With rev-vdW-DF2 with spin-orbit coupling, we obtain for 2L BN (parallel, Ab/Bc) (under 8 GPa of vertical compressive stress, atomic planes lettered upward, capitals mark anions) (remark: not checked against measurements) a mean electrostatic potential at the upper layer's atoms minus the lower's of 320.4 mV. With HSE06 on r2SCAN+rVV10 geometries, we obtain for the AbBcA BaCcB structure of bilayer α-In2Se3 with octahedral sides in and tetrahedral sides out (under 8 GPa of vertical compressive stress, atomic planes lettered upward, capitals mark anions) (remark: not checked against measurements; a layer's own planes slip at some shifts, so it may keep its form only by symmetry; the stacking is a saddle in r2SCAN+rVV10 once the layers' own planes may shear) a mean electrostatic potential at the upper layer's atoms minus the lower's of 51.2 mV.